Ba7Sr2CaO10 [#25]
functional: a learned potential, harmonic, on a structure that the potential relaxed and DFT didn't
wavenumber of the lowest-lying q = 0 optical phonon computed with an ML potential (negative for an unstable mode): 32 1/cm
highest Γ-point phonon frequency without LO-TO splitting (machine-learning potential): 550 1/cm
lowest phonon frequency at cell-doubling wavevectors from a machine-learning potential (negative if imaginary): 16 1/cm
most negative phonon frequency (MLIP, 0 if no imaginary modes): 0 1/cm
maximum phonon frequency (machine-learning potential): 580 1/cm
average phonon frequency from a machine-learning interatomic potential: 189 1/cm